Simulation summary

1. CaScGe₂ (space group Pmmn): DFT-PBEsol crystallographic density Dx 4.55 g/cm^3, total DOS at the Fermi energy 0.44 per eV per atom
2. Li₂NiF₄ (space group Cmmm): DFT-r2SCAN crystallographic density Dx 3.49 g/cm^3, decomposition energy (negative if stable) 52 meV/atom, cohesion energy 4.34 eV/atom; vs expt.: Li2NiF4 (inverse spinel, Fd-3m): density = 3.44 g/cm³